First-principles data

According to DFT-r2SCAN, the As interstitial (As_i) in β-Ga2O3 (remark: the spin is unsure; a lower state may be missing) has an unpaired electron count at charge +5 of 0.0, an unpaired electron count at charge +3 of 0.0, an unpaired electron count at charge +1 of 0.0, an unpaired electron count at charge 0 of 1 and an unpaired electron count at charge -1 of 0.0.
At the DFT-r2SCAN level, the N interstitial (N_i) in triclinic HfZrO4 (P-1, no. 2) (an ordered alloy) (remark: the spin is unsure; a lower state may be missing; the guest may have taken a host atom's site) shows an unpaired electron count at charge -3 of 0.0.
At the DFT-r2SCAN level, copper on the boron site in c-BN (remark: the spin is unsure) shows an unpaired electron count at charge +1 of 3, an unpaired electron count at charge 0 of 2, an unpaired electron count at charge -1 of 1, an unpaired electron count at charge -2 of 0.0, a local magnetic moment on the Cu atom in charge state +1, within its PAW sphere of 0.88 μB and a local magnetic moment on the Cu atom in charge state 0, within its PAW sphere of 0.75 μB.
At the DFT-r2SCAN level, the Ru interstitial (Ru_i) in cuprite (Cu2O) (remark: the spin is unsure; a lower state may be missing; the guest may have taken a host atom's site) shows an unpaired electron count at charge 0 of 2 and a local magnetic moment on the Ru atom in charge state 0, within its PAW sphere of 1.61 μB.
According to r²SCAN+rVV10, interstitial Ti in wurtzite CdSe (P63mc) (remark: the spin is unsure; a lower state may be missing) has an unpaired electron count at charge +3 of 1, an unpaired electron count at charge +2 of 2, a local magnetic moment on the Ti atom in charge state +3, within its PAW sphere of 0.97 μB and a local magnetic moment on the Ti atom in charge state +2, within its PAW sphere of 1.63 μB.
According to DFT-r2SCAN, the B interstitial (B_i) in MgAl2O4 spinel (Fd-3m, no. 227) (remark: the spin is unsure; a lower state may be missing) has an unpaired electron count at charge +3 of 0.0, an unpaired electron count at charge +1 of 0.0, an unpaired electron count at charge 0 of 1, an unpaired electron count at charge -1 of 2, an unpaired electron count at charge -2 of 1 and a local magnetic moment on the B atom in charge state 0, within its PAW sphere of 0.33 μB.
According to DFT-r2SCAN, Ca on Si's site in Si2ON2 (Cmc21) has an unpaired electron count at charge -1 of 1 and an unpaired electron count at charge -2 of 0.0.
According to DFT-r2SCAN, the Si interstitial (Si_i) in tetragonal rutile SnO2 (remark: a lower state may be missing; the spin is unsure) has an unpaired electron count at charge +4 of 0.0, an unpaired electron count at charge +3 of 1 and a local magnetic moment on the Si atom in charge state +3, within its PAW sphere of 0.00 μB.